crystal & space group & case & theory & remark & result \\
\hline
cyclo[CH(SiH2)CHCHCHCH] adsorbed on Si/Ti-terminated C54-TiSi2(131) (axes a < b < c) & - & - & rev-vdW-DF2 & an adsorbate has partly split; some starts fell apart, so it may be short-lived & net Bader charge on the adsorbate -1.42 e; work function change on adsorption (one adsorbate per 1.11 nm²) -0.32 eV; highest harmonic wavenumber of the adsorbate 3116 cm-1 \\
gas-phase dissociative ionization e⁻ + YHEt2 → YHEt⁺ (rearranged) + C2H5 + 2 e⁻ & - & - & r²SCAN-D4//ωB97X-D3(BJ) & not checked against measurements & thermochemical threshold energy at 0 K 8.14 eV \\
ZnGaInO$_{4}$ & No. 10 & F$_{i}$–F$_{i}$ center, Ga and Zn ordered in rows, charge -1, spin 1/2, about Cs symmetry, nucleus: Zn with 6 O at 2.00 to 2.29 Å, 2.24 Å from the atom with the most spin & HSE06 & this charge is never the stable one; the isotropic part lacks core polarization & principal ⁶⁷Zn hyperfine value (smallest in size) -18.2 MHz; principal ⁶⁷Zn hyperfine value (middle in size) -21.1 MHz; principal ⁶⁷Zn hyperfine value (largest in size) -24.3 MHz \\
gaseous GeH3(SMe) & - & name: (methanethiolato)germane & ωB97M-V without VV10//ωB97X-D3(BJ) & - & dipole moment 1.39 D \\
AlCu & No. 12 & single Al self-diffusion hop by the vacancy mechanism, jump distance 2.85 Å, (Δx, Δy, Δz) = (0.19, -0.5, 0.08) fractional, symmetry-equivalent Al 4i start and end sites, d$_{NN}$(Al-Cu) = 2.43 Å, lattice angle β = 125° & r²SCAN + a wind-force scattering model & this method missed its lab check & electron-wind coefficient K, the wind's effective charge times the resistivity (negative if pushed along the electron flow) (current along the jump) -87 μΩ cm \\
SiCl$_{2}$I* → SiClI* + Cl* on Si-terminated TiSi(210) (b < c < a) & - & - & rev-vdW-DF2 & - & Si-Cl distance in the transition state (breaking bond) 2.98 Å; magnitude of the transition state's imaginary frequency (rigid slab) 70 cm-1; net Bader charge on the adsorbate in the transition state -0.84 e; zero-point correction to the forward barrier -0.01 eV \\
N at the coincidence interface of Ru(0001) with N-terminated wurtzite AlN(000-1) & - & A = 0.76 nm² per solute, coincidence lattice of 4:3 surface meshes, azimuthal rotation 30°, AlN strained by 0.5% and 0.5% & r2SCAN & this method missed its lab check; an idealized interface, with no sites tried inside the AlN & Rice-Wang change in the work of separation per solute atom (negative if embrittling) (solute on the Ru fracture surface) -2.48 eV; change in the work of separation per area (solute on the Ru fracture surface) -0.52 J/m² \\
α-cristobalite SiO2(101) with 4.9 single silanols per nm² & - & surface O atom (bonded to Si, and to Al of the adsorbate; 0.3 Å below the adsorbate-free surface's top heavy atom) beside the adsorbed product of the step O-AlMe(OiPr)* + O3 → O-AlMe(OCMe2-OOOH)* (earlier: AlMe2(OiPr) monomer binds at O-H and loses Me as CH4), coverage 0.61 per nm² & r²SCAN+rVV10 & the product may have lower forms & bond length O-Si 1.59 Å; bond length O-Al (to the adsorbate) 1.73 Å \\
interstitial O in a non-crystalline In-Ga-Zn mixed oxide (In:Ga:Zn = 2:1:3 by moles of metal) & - & at a site where it rests at charge 0 as a peroxide ion, with O bonded to Zn at 1.99 Å, Zn at 2.01 Å, Zn at 2.41 Å, and O bonded to Zn at 2.05 Å, Zn at 2.18 Å, In at 2.27 Å & HSE06 & a learned potential made the glass; not checked against measurements, and a related check on crystals missed; one site in one model; includes a lasting rearrangement of the glass & transition level above valence band (0/-2) 1.58 eV \\
the gas-phase dissociative ionization e⁻ + Ti(OMe) → Ti + OCH3⁺ (rearranged) + 2 e⁻ & - & - & PBE0-D3(BJ)//ωB97X-D3(BJ) & not checked against measurements; a ground state's spin is unsure & thermochemical threshold energy at 0 K 11.49 eV \\
isolated slab with 8 metal-atom layers built from bulk P21/c ZrO$_{2}$ in the ($\bar{1}$01) orientation & - & double-sided NH$_{3}$ adsorption, 3 per side per 35 Å² cell & r²SCAN+rVV10 & not checked against measurements & surface stress along the cell's 5.23 Å edge (positive if tensile) 0.89 N/m; surface stress perpendicular to the cell's 5.23 Å edge (positive if tensile) 1.14 N/m; magnitude of the shear surface stress along the cell's 5.23 Å edge 0.32 N/m \\
Si3Ge (P-4m2) with Al on 2.08% of the Ge sites (2.5×10²⁰ cm⁻³) & - & ordered alloy, periodic array of neutral dopants, at the undoped r2SCAN lattice, no spin-orbit coupling & r2SCAN & the same calculation in HSE06 missed its lab check & calculated change in the band gap on doping (between the host-like band edges) -0.027 eV \\
4H-SiC & P63mc & interstitial Co, 4H polytype, charge +1, spin 1, about C3v symmetry & HSE06 & - & net spin on all the C atoms 0.19 electrons; net spin on all the Co atoms 1.69 electrons; net spin on all the Si atoms 0.12 electrons \\
VSi$_{2}$ & No. 180 & random vacancies on the V sublattice, 5.8 defects per 100 lattice sites, i.e. 17% of the V sublattice & LDA on PBEsol geometries & - & density of states at the Fermi level 0.41 states/(eV atom) \\
oxygen vacancy near the a-SiO$_{2}$/a-InGaZnO$_{4}$ interface (model 2) & - & distance to interface 1 = 2.3 Å, in a-InGaZnO$_{4}$, nearest neighbors 1 × Ga, 1 × In, 1 × Zn & TASK & one site in one model; one charge is only metastable; the defect moves or rebonds away from this site; not converged with the cell's size; an unsure charge correction; a lower structure may be missing; the same calculation in HSE06 missed its lab check & transition level above valence band of amorphous InGaZnO4 (+2/+1) 3.94 eV \\
beta-Si3N4 & P63/m & N on Si's site, net spin 0 μB at charge +1 and 1 μB at charge 0 & r2SCAN & such values missed their lab check & relaxation energy (charge +1, from the geometry of charge 0) 0.61 eV; Huang Rhys factor (charge +1, from the geometry of charge 0) 10; effective phonon energy (charge +1, along the +1/0 configuration coordinate) 46 meV; relaxation energy (charge 0, from the geometry of charge +1) 2.29 eV; Huang Rhys factor (charge 0, from the geometry of charge +1) 51; effective phonon energy (charge 0, along the +1/0 configuration coordinate) 42 meV \\